Simulation summary

According to r2SCAN meta-GGA, the (10-10) surface of MgAuGa (space group P-62m) (ending in Mg over Au) has a work function of 4.25 eV.
At the r2SCAN meta-GGA level, the (001) surface of YPt3P (space group P4mm, #99) (outermost layer Y, subsurface Pt) shows a work function of 3.55 eV.
According to r2SCAN meta-GGA, the (101) surface of Cu2GaAl3 (space group P-4m2) (ending in 2 Al over 2 Cu) has a work function of 4.42 eV.
At the r2SCAN meta-GGA level, the (10-11) surface of CaCu5-type YCu5 (space group P6/mmm, #191) (outermost layer a half-occupied layer of Cu, subsurface Cu and YCu2) shows a work function of 4.13 eV.
At the r2SCAN meta-GGA level, the (0001) surface of LiSmGe (space group P-62m) (ending in Li3Ge2 over Sm3Ge) shows a work function of 3.67 eV.
At the r2SCAN meta-GGA level, the (001) surface of La6Ir2O (space group P21/c) (ending in O over 2 La) shows a work function of 2.51 eV.
According to r2SCAN meta-GGA, the (001) surface of TiV2C (space group Cmcm, #63) (outermost layer a half-occupied layer of V, subsurface TiC) has a work function of 3.86 eV.
At the r2SCAN+rVV10 level, the (011) surface of BaCu2SnSe4 (CBTSe) (space group Ama2, #40) (outermost layer Se, subsurface 2 Cu) shows a work function of 5.11 eV.
According to r2SCAN meta-GGA, the (021) surface of Co6Al5Si (space group Cmmm, #65) (outermost layer Co, subsurface Al and Co) has a work function of 4.13 eV.
At the r2SCAN meta-GGA level, the (110) surface of Sc4Co7Ge6 (space group Im-3m) (ending in Sc2CoGe2 over 2 Co) shows a work function of 3.64 eV.
According to r2SCAN meta-GGA, the (001) surface of MAB phase manganese aluminum boride (outermost layer 2 Mn, subsurface AlB2) has a work function of 3.83 eV.
At the r2SCAN meta-GGA level, the (131) surface of Ti3NiIr2GaAl2 (space group Amm2, #38) (outermost layer 2 Ir, subsurface 2 Ti) shows a work function of 4.42 eV.